DFT results

Compound  Symmetry  Functional  Electronic DOS in a window of about ±0.4 eV centered on the Fermi energy [states/eV per atom]
BiCuO3  Pnma  r2SCAN  0.399
Ca6As3O2  Fmmm  GAM  0.532